Computed values

According to SevenNet-l3i5 (machine-learned potential), CaLiZrIn (F-43m) has a formation energy of -0.1 eV/atom.

At the MS0 level, Pb3Hf2TiO9 (P3m1) (remark: doubtful: it includes the strain energy of another functional's geometry) shows a formation energy of -2.6 eV/atom.

According to r2SCAN+SOC, ScZn2 (P-62m) has a formation energy of -0.4 eV/atom.

At the LDA level, ordered Sn0.125Ge0.875 (P-4m2) shows a formation energy of 0.0 eV/atom.

At the PET-OMAD-S (machine-learned potential) level, ZrMo2AlN4 (P3m1) shows a formation energy of -0.7 eV/atom.

According to BEEF-vdW, NbCdI4 (C2/m) has a formation energy of -0.5 eV/atom.

At the PBEsol level, Al4Sn (I4/m) shows a formation energy of 0.1 eV/atom.

According to LDA, Sc3Ru2Au (P4/mmm) has a formation energy of -0.7 eV/atom.

According to PBEsol, MgCd3Se3S (R3m) has a formation energy of -0.7 eV/atom.

At the vdW-DF-cx level, Ni2CuTi (I4/mmm) (remark: doubtful: it includes the strain energy of another functional's geometry) shows a formation energy of -0.4 eV/atom.

According to r2SCAN+rVV10, InAl4Sb4P (Cm) (remark: doubtful: it includes the strain energy of another functional's geometry) has a formation energy of -0.3 eV/atom.

At the r2SCAN level, MoSi3C4 (Cm) shows a formation energy of 0.1 eV/atom.

According to PBEsol, ScCu2O4 (I41/a) has a formation energy of -1.7 eV/atom.

According to PBEsol, In4Al2PSb5 (P3m1) has a formation energy of -0.1 eV/atom.

According to PBEsol, La3Sn (Pm-3m) has a formation energy of -0.5 eV/atom.

According to WC, Y6InSnC2 (Fm-3m) has a formation energy of -0.7 eV/atom.

According to r2SCAN, Y2MoO6 (I-42m) has a formation energy of -3.1 eV/atom.

According to BEEF-vdW, RuAu3 (Cmmm) has a formation energy of 0.3 eV/atom.

According to r2SCAN, Cd5SSe2Te2 (R3m) has a formation energy of -0.7 eV/atom.

At the r2SCAN level, BaPtSO6 (P312) shows a formation energy of -1.4 eV/atom.

According to MS-B86bl, L21 MnIr2Ga has a formation energy of -0.4 eV/atom.

At the r2SCAN-L level, CaScCu2Pb2 (P-3m1) shows a formation energy of -0.3 eV/atom.

According to PET-OMat-S (machine-learned potential), La2Ag5PtAl4 (Cmmm) has a formation energy of -0.4 eV/atom.

At the PET-OMat-S (machine-learned potential) level, Li2PbGeS4 (I-42m) shows a formation energy of -0.8 eV/atom.

According to rev-vdW-DF2, VGe2W3 (P4/mmm) has a formation energy of 0.3 eV/atom.

According to SCAN, Ti3MnFe2 (P4/mmm) (remark: doubtful: it includes the strain energy of another functional's geometry) has a formation energy of -0.3 eV/atom.

At the SCAN level, Sn6S5Te (C2/m) (remark: doubtful: it includes the strain energy of another functional's geometry) shows a formation energy of -0.3 eV/atom.

According to LDA, Rb2PbI4 (C2/m) (remark: doubtful: it includes the strain energy of another functional's geometry) has a formation energy of -1.4 eV/atom.

According to BEEF-vdW, CuC2NH2I (P-1) has a formation energy of -0.1 eV/atom.

At the LDA level, YBiO4 (P2/c) (remark: doubtful: it includes the strain energy of another functional's geometry) shows a formation energy of -2.4 eV/atom.

According to PBEsol+D3, Cs4AuHCl2 (P2/m) has a formation energy of -1.1 eV/atom.

At the MS0 level, Pt3Au2 (P-3m1) shows a formation energy of 0.1 eV/atom.